According to LDA, C2H9N4O4P (space group Cc, No. 9) (remark: doubtful: it includes the strain energy of another functional's geometry) has a formation energy from the elements of -1.00 eV/atom.

At the PBEsol level, La2GaAl2Sb (space group P-6m2, No. 187) shows a formation energy from the elements of -0.63 eV/atom.

According to PET-OMAD-S (machine-learned potential), Ga3Al2P4Sb (space group Imm2) has a formation energy from the elements of -0.36 eV/atom.

According to BEEF-vdW, Zn4Se3 (space group R-3m) (remark: doubtful: it includes the strain energy of another functional's geometry) has a formation energy from the elements of -0.21 eV/atom.

According to r2SCAN, In2NiAu3Sn3 (space group P3m1, No. 156) has a formation energy from the elements of -0.07 eV/atom.

According to PET-OMat-S (machine-learned potential), Na4GaI5 (space group C2/m) has a formation energy from the elements of -1.19 eV/atom.

At the OFR2 level, Ti6GeSb (space group Pm-3) shows a formation energy from the elements of -0.40 eV/atom.

At the r2SCAN level, In5GaP5Sb (space group Pmm2, No. 25) shows a formation energy from the elements of -0.32 eV/atom.

According to r2SCAN+D4+SOC, AsPTe3 (space group C2/m, No. 12) has a formation energy from the elements of 0.11 eV/atom.

At the PET-OMAD-S (machine-learned potential) level, a sheet of HfSn2S6 shows a formation energy from the elements of -0.79 eV/atom.

At the HSE06 level, V3Nb2Al (space group P4/mmm, No. 123) shows a formation energy from the elements of -0.07 eV/atom.

According to HSE06, Cd2Zn3Se3Te2 (space group Cm, No. 8) has a formation energy from the elements of -0.71 eV/atom.